Computed values

BaTiO3 (C2221), Sc substituting for Ti (site 2 of 2), 1 in 6
functional: DFT (PBEsol)
substitution energy E_sub: 1.7 eV

Ag2SnTe3 (Cc), sulfur replacing tellurium (S_Te) (site 3 of 3), 1 in 18
functional: r2SCAN+SOC
remark: doubtful: it includes the strain energy of another functional's geometry
substitution energy E_sub: -0.2 eV

CuIn5 (I4/mcm), iron replacing copper (Fe_Cu), 1 in 4
functional: DFT (PBEsol)
remark: doubtful
substitution energy E_sub: 0.2 eV

Cu3Au-type Ni3Sn, zinc replacing tin (Zn_Sn), 1 in 8
functional: HSE06 hybrid DFT
substitution energy E_sub: 1.0 eV